Simulation summary

adsorbate-free Pd(111), surface Pd atom (bonded to 9 Pd, and to F of the adsorbate; level with the adsorbate-free surface's top heavy atom; one of 3 alike) beside reacted NF3 (split into F2N (on Pd) and F (on Pd)), coverage 0.95 per nm² by r²SCAN ΔSCF on r²SCAN+rVV10 geometries (remark: its lab check passed, but had no case like this; other products may be lower) -> Pd 3d5/2 BE (vs. EF, one-point calibration to experiment) 334.86 eV, EB(Pd 3d5/2) − EB(substrate Pd 3d5/2) -0.23 eV, Pd 3d5/2 CLS in the initial-state approximation, relative to the substrate peak -0.23 eV, ΔBE_final(Pd 3d5/2) vs. substrate peak 0.00 eV